Calculated properties

Formula & Space group & System & Method & Remark & Result \\
\hline
RuCu2Al3 & P-3m1 & - & hybrid DFT (HSE06) & - & mean density of states in a window of roughly ±0.2 eV centred on E$_F$ 0.252 states/eV per atom \\
Mg2ZrSnN4 & P2/m & - & SevenNet-0 (machine-learned potential) & - & bulk modulus 171 GPa \\
SiCl3 & R-3 & - & HSE06+D3 & - & theoretical energy gap 6.40 eV \\
As1 C2 Mn4 Ni1 & P-6m2 & - & PET-OMat-S (machine-learned potential) & without LO-TO splitting & highest-frequency Γ mode without LO–TO splitting 590 1/cm \\
stannite-type Cu$_2$CdSnTe$_4$ & - & +3% [100] uniaxial strain & DFT (r2SCAN) & doubtful: the gap is so narrow that the bands may be crossed or inverted & theoretical energy gap 0.09 eV \\
Mo-Cu compound Mo$_2$Cu$_3$ & P4/nmm & - & DFT (PBEsol) & - & theoretical energy gap 0.00 eV \\
Mg2Pb2P3As & C2 & - & hybrid DFT (HSE06) & - & volumetric mass density 4.858 g/cc; average nearest-neighbor distance ⟨d$_{NN}$⟩ 2.571 Å; length of lattice vector a 13.37 Å; lattice parameter b 5.984 Å; unit-cell edge length c 6.031 Å; lattice parameter β (conventional cell) 116.7 degrees \\
Ir4Fe & R-3m & - & DFT (r2SCAN) & - & length of lattice vector a 2.713 Å \\